Within r2SCAN, LaIrSi [P2_1/c] is found to have a ratio of absorption cross-section to particle volume for a small sphere suspended in water at wavelengths of 400 to 700 nm of 12 μm²/μm³ and a ratio of absorption cross-section to particle volume for a small sphere suspended in water at wavelengths of 700 to 1350 nm of 5.3 μm²/μm³.